Computed values

According to HSE06, triclinic LiCuHPS₄ (P1) (remark: doubtful: it includes the strain energy of another functional's geometry) has an enthalpy of mixing ΔH_mix from the P1 end members Cu₂HPS₄ and Li₂HPS₄ of 4.268 meV/atom.